Simulation summary

bare copper(111), reaction [C2F3O2]* + HfCl4 → Cl* + [C2F3O2]HfCl3* at a full inhibitor layer of CF3COOH (bound by CF3COOH → C2O2F3* + ½ H2; 6.1 per nm²), less one molecule per cell,, 1.48 nm² surface unit cell, gas-phase pressure of 10 Pa
functional: transition-state theory on rev-vdW-DF2//r2SCAN+rVV10
remark: not checked against measurements; from a constrained structure, not a true saddle; the top may be a constrained point on the way into the layer; with estimated vibrations
log10 of the first-order rate constant for reaction of the adsorbed species, in s⁻¹, at 250 °C: 7.1